Computed values

| Crystal | Case | Functional | Remark | Mean C–Cu bond distance between adsorbate and surface [angstrom] | Mean Bader charge summed over the atoms of a molecule's largest adsorbed fragment [e] | Supercell dipole moment change from the uninhibited surface, positive when the positive end points to the vacuum [e Å] |
|---|---|---|---|---|---|---|
| pristine Cu(111) | full inhibitor layer of methoxytrimethylsilane (bound by SiMe3(OMe) → SiC4H11O* + ½ H2), in-plane cell area 1.48 nm², areal density of 2.7 molecules/nm² | r2SCAN+rVV10 | the full layer is bonded otherwise than a lone molecule; the full layer is unfavourable at 200 °C and 100 Pa; this layer may not form | 2.20 | -0.43 | 1.41 |